Calculated properties

pristine GaN (10-10) facet, surface Ga atom (bonded to 3 N, and to O of the adsorbate; 0.1 Å above the adsorbate-free surface's top heavy atom) beside reacted RuO4 (split into O3Ru (on Ga and N) and O (on Ga)), adsorbed at a surface density of 1.01 × 10¹⁴ per cm² | r²SCAN on r²SCAN+rVV10 geometries (remark: other products may be lower; less sure, as electrons probably drifted into a level that the hole pulls down) | Bader charge of Ga (with the core hole, counting its charge) 1.91 e
adsorbate-free Rh(111), band of the symmetric In-C stretch of CH3 bonded to In (one mode per cell) at the reacting site after the step InMe3 → InMe2* + Me*, cell area 1.0 nm² | DFT-PBEsol (remark: such values missed their lab check in r2SCAN+rVV10; the product may have lower forms) | harmonic wavenumber 441 cm-1
amorphous In-Ga oxide (In:Ga = 2:1), In atom (bonded to 5 O at 2.05 to 2.41 Å), defect-free, quenched sample 5 | HSE06 on r²SCAN geometries (remark: such values missed their lab check, which had only other elements; a learned potential made the glass) | quadrupole coupling C_Q of ¹¹⁵In 326 MHz
bare anatase TiO2(101), surface Ti atom (bonded to 5 O, and to C of the adsorbate; 0.8 Å below the adsorbate-free surface's top heavy atom) beside intact adsorbed CO, coverage 0.86 per nm² | r²SCAN ΔSCF on r²SCAN+rVV10 geometries (remark: its calibration, in a metal, may not carry over; less sure for a transition metal in a compound) | core-level Ti 2p3/2 binding energy (from the vacuum level of the adsorbate-free surface, calibrated to one measured line) 463.38 eV
amorphous InGaZnO_x (In/Ga/Zn molar ratio 1/2/1), O atom (bonded to 1 In and 2 Ga; 2.59 Å from the defect) at an O vacancy with one H 3.9 Å away (charge -1; as H on metal; the missing O was bonded to 2 Ga and 1 Zn; the metals nearest to the vacant site are Ga at 1.3 Å, Ga at 2.1 Å, In at 2.1 Å, Ga at 3.3 Å and Ga at 3.4 Å) | HSE06 on r²SCAN geometries (remark: such values missed their lab check; a learned potential made the glass; metals trap two of the electrons, and in HSE06 such forms are almost never as stable as charge +1) | quadrupole coupling C_Q of ¹⁷O 5.60 MHz
c-BN, N vacancy adjacent to the H interstitial, charge state +2 | DFT-r2SCAN (remark: such values missed their lab check, which had only other elements; the H fills the vacancy) | initial-state B 1s binding-energy shift from the perfect crystal (one atom 1.6 Å from the defect's centre) 1.58 eV | initial-state B 1s binding-energy shift from the perfect crystal (mean over 3 atoms 1.9 Å from the defect's centre) 2.06 eV
hydrogen-covered AlN(000-1), reaction NH2(g) + H* → NH3(g) (abstraction by a radical) at a surface N atom, one top atom in four left bare, the rest capped with H, 1.00 nm² cell | rev-vdW-DF2//r²SCAN+rVV10 (remark: r2SCAN+rVV10 missed its lab check on barriers; the barrier may be largely the molecule's release from another site) | activation barrier (from the adsorbed state) 0.44 eV | transition-state energy (relative to the separated reactants) -0.26 eV | reverse barrier (from the adsorbed products) 0.41 eV
gaseous Ti(NEt2)2, name: bis(diethylamido)titanium | G0W0@ωB97X-D3(BJ)//ωB97X-D3(BJ) (remark: not checked against measurements) | binding energy of occupied level 13 (counted from the highest, with levels of like energy grouped) 15.2 eV | binding energy of occupied level 14 (counted from the highest, with levels of like energy grouped) 15.6 eV | binding energy of occupied level 15 (counted from the highest, with levels of like energy grouped) 15.9 eV | binding energy of occupied level 16 (counted from the highest, with levels of like energy grouped) 18.6 eV | binding energy of occupied level 17 (counted from the highest, with levels of like energy grouped) 20.4 eV | binding energy of occupied level 18 (counted from the highest, with levels of like energy grouped) 22.6 eV
an O vacancy with added 2 H near the interface of amorphous Al2O3 on monolayer WSe2, 1.7 Å into the amorphous Al2O3 from interface 1 | HSE06+D3(BJ) (remark: one site in one model; this method missed its lab check) | isotropic Al-27 hyperfine coupling of the atom with the most spin (charge state +1) 993.9 MHz
aqueous conversion of [In(C10H13N2O8)(H2O)] (capped trigonal prismatic, singlet, ligand bound by 2 amine N and 4 carboxyl O, protonated at carboxyl O) to [In(C10H13N2O8)(H2O)2] (capped octahedral, singlet, ligand bound by 2 amine N and 3 carboxyl O, protonated at carboxyl O), balanced by liquid water; ligand, in any protonation state: ethylenediaminetetraacetate | ωB97M-V/SMD//B3LYP-D4 with 12 explicit outer waters and a learned potential's vibrations (remark: not checked against measurements; unsure by about 10 kJ/mol) | standard Gibbs energy change at 25 °C 0.0 kJ/mol
Al(CH3)3* → Al(CH3)2* + CH3* on the (110) face of CoAl, Al/Co-terminated, with 6.6 Cl nm⁻² preadsorbed, surface cell area 0.91 nm² | optB88-vdW//rev-vdW-DF2 (remark: the same calculation in rev-vdW-DF2 missed its lab check on clean surfaces' barriers; the saddle has no imaginary mode on a rigid slab; the layer rearranges into a higher form than its reference, and a lower one may exist; any barrier to entering the layer is left out; DFT didn't follow the whole path) | energy of the transition state relative to the gas-phase reactant -0.18 eV
ZB GaAs, Ga-on-As antisite adjacent to Si on the As site, charge +1, spin 1, about Cs symmetry, nucleus: As with 4 Ga at 2.42 to 2.47 Å, 4.03 Å from the atom with the most spin, mean of 2 alike | PBEsol on HSE06 geometries (remark: the ground state is unsure; a mean over unlike nuclei or directions; not a gapped ground state in this method) | net spin on the atom (in its Voronoi cell) 0.053 electrons
Nb (Im-3m), tensile axis ∥ [111], all other σij = 0 | DFT-r2SCAN (remark: past the first instability in r2SCAN) | strain energy (at 30% tensile strain) 372.2 meV/atom | strain energy (at 32.5% tensile strain) 436.6 meV/atom | strain energy (at 35% tensile strain) 502.6 meV/atom | strain energy (at 36.4% tensile strain) 538.6 meV/atom | strain energy (at 37.5% tensile strain) 569.1 meV/atom | strain energy (at 40% tensile strain) 633.5 meV/atom
amorphous Ga2O3, O atom (of a hydroxyl; neighbours Ga at 1.86 Å (which has 4 O), Ga at 1.95 Å (5 O); H at 1.009 Å; 1.01 Å from the defect) at an O vacancy holding two H (charge +2; as one H on metal and a hydroxyl; the missing O was bonded to 3 Ga; nearest metals Ga at 1.7 Å, Ga at 2.1 Å, Ga at 2.9 Å, Ga at 3.3 Å and Ga at 3.4 Å) | LAK on r²SCAN geometries (remark: such values missed their lab check; a learned potential made the glass) | quadrupole coupling C_Q of ¹⁷O 5.24 MHz | field-gradient asymmetry η 0.63
m-ZrO2, Cr on the Zr site, spin-3/2 center with charge -1 and roughly C1 symmetry | r²SCAN on HSE06 geometries | net spin on all the Cr atoms 2.85 electrons | net spin on all the O atoms 0.12 electrons | net spin on all the Zr atoms 0.04 electrons
electron-impact cracking of Rh(SiH3)(CO)3 gas to Rh(SiH3)(CO)2⁺ + CO + 2e⁻ | CCSD(T)//ωB97X-D3(BJ) (remark: not checked against measurements) | thermochemical threshold energy at 0 K 9.24 eV
zinc-blende SiGe (F-43m), Ta on Si's site, an ordered alloy, charge 0, spin 1/2, about D2d symmetry, nucleus: Si with 4 Ge at 2.39 to 2.41 Å, 3.97 Å from the atom with the most spin, mean of 8 alike | DD-PBE0 on HSE06 geometries (remark: the isotropic part lacks core polarization) | isotropic ²⁹Si hyperfine coupling a -36.8 MHz | axial ²⁹Si hyperfine coupling b (A∥ = a + 2b) -1.25 MHz
reaction Cu(P(CH3)3)(Cp)* → Cu(Cp)* + P(CH3)3* on Cu(111) | harmonic transition-state theory on RPBE//rev-vdW-DF2 (remark: the reactant is unbound in this method, so this means little) | log10 of the forward rate constant in s⁻¹ (200 °C) 6.2 | log10 of the forward rate constant in s⁻¹ (300 °C) 7.1 | log10 of the forward rate constant in s⁻¹ (400 °C) 7.8
the gas-phase ligand exchange Pt(CH3)2(CO)2 + AlH3 → PtH(CH3)(CO)2 + AlH2(CH3) | PW6B95-D3(BJ)//ωB97X-D3(BJ) (remark: not checked against measurements; a lower saddle may exist) | activation enthalpy at 298 K (from separated reactants, singlet path) -35.9 kJ/mol
aqueous conversion of [GeF2(H2O)] (trigonal pyramidal, singlet) to [GeF2(H2O)2] (seesaw, singlet), balancing H2O in the liquid state | r²SCAN-D4/SMD//B3LYP-D4 with no outer waters (remark: not checked against measurements) | standard Gibbs energy change at 25 °C 11.9 kJ/mol
TaSi2 (P6_222), H hopping between interstitial positions, at the highest-energy transition state for diffusion along [001], H coordinated by 2 Si and 1 Ta | DFT-r2SCAN | Bader charge of H -0.80 e | Bader volume of H 4.7 Å³
cobalt interstitial in amorphous As2Se3, ensemble mean over amorphous models, lowest-energy site in each | r²SCAN+rVV10 on r²SCAN geometries (remark: not checked against measurements; a learned potential made the glass; the guest binds to a flaw of the glass in some cells; charge or spin leaves the guest in some cells; inside a band) | transition level above valence band (+3/+2) -0.21 eV
interstitial H defect in the near-interface region of an amorphous Al2O3/bixbyite In2O3(001) stack, distance to interface 1 = 1.2 Å, in a-Al2O3, CN(O) = 1 at q = +1, CN(In) = 2 at q = -1 | TASK (remark: one site in one model; one charge is only metastable; its depth differs with its charge; the same calculation in HSE06 missed its lab check) | transition level above valence band of bixbyite In2O3 (+1/-1) 3.19 eV
the aqueous reaction CH3C(O)OOH + SiF3(Si(GeH3)2(SiH3)) → CH3COOH + SiF3(OSi(GeH3)2(SiH3)), undissociated molecules at 1 mol/L in pure water, no explicit solvent | DLPNO-CCSD(T)/CBS//B3LYP-D4 plus ωB97M-V/SMD solvation (remark: checked against only a few measurements) | Gibbs energy of reaction at 25 °C -514.0 kJ/mol
clean Si(001)-2×1, band of the Si-H stretch of SiH bonded to C and two Cl (one mode per cell) at the reacting site after the step SiH2Cl2(g) → SiHCl2* + H* (at the two atoms of one dimer (bare Si and bare C)), 2.4 nm² cell | r²SCAN+rVV10 (remark: not checked against measurements; the product may have lower forms) | infrared intensity (per cell, field normal to the surface) 0.7 km/mol
diamond(100)-(2×1), with one H on each dimer atom, after replacing 11.9 H per nm² by Cl, removal of one surface atom as CCl(g), 1.01 nm² surface cell | rev-vdW-DF2//r²SCAN+rVV10 (remark: not checked against measurements; an upper bound) | removal energy (at the easiest site found, with any ligands taken from the surface) 7.03 eV
adsorbed 3-atom Ti cluster on hydroxylated monoclinic-phase HfO2(-111) carrying 2.3 terminal and 2.3 bridging OH per nm², best structure found, including reacted configurations | rev-vdW-DF2 (remark: the same calculation in r2SCAN+rVV10 missed its lab check; may include a change of the surface itself; it reacts with the surface, and a lower structure may well be missing) | binding energy per atom against isolated adatoms (positive if bound) 2.01 eV
Ti2CN (I4_1/amd), Cd diffusing by the vacancy mechanism, ordered compound, not a random alloy, X_Ti–V_Ti pair (X = migrating atom) | PBEsol on r²SCAN geometries (remark: not checked against measurements) | solute-vacancy binding energy (positive if they attract) 0.04 eV
Br-doped cubic ZnS (F-43m) with 1.56% of the S sites substituted (4.0×10²⁰ cm⁻³), neutral dopants in a periodic supercell, undoped r2SCAN lattice parameters, without SOC | LAK on r²SCAN geometries (remark: not checked against measurements) | number of free electrons per dopant 1
adsorbate-free Ir(111), band of the antisymmetric Mo-Cl stretch of Cl bonded to Ir and Mo (one mode per cell) at the reacting site after the step MoOCl4 → MoOCl3* + Cl*, cell area 1.0 nm² | r²SCAN+rVV10 (remark: not checked against measurements; the product may have lower forms) | infrared intensity (per cell, field normal to the surface) 0.0 km/mol
reaction H2* → 2 H* on Ru/Si-terminated CsCl-type RuSi(110) precovered with 14.4 Si per nm², surface cell area 0.97 nm² | optB88-vdW//rev-vdW-DF2 (remark: the same calculation in rev-vdW-DF2 missed its lab check on clean surfaces' barriers; the surface itself rearranges) | reverse activation barrier from the separately adsorbed products 1.47 eV
Ge(111) with a monolayer of H (one on each outermost Ge atom), etch step (*Ge)SiH3 → *GeH + SiH2(g) (SiH2 leaving), 1.25 nm² surface cell | r²SCAN+rVV10 (remark: this method missed its lab check on desorption) | reaction energy (to the separated products) 3.15 eV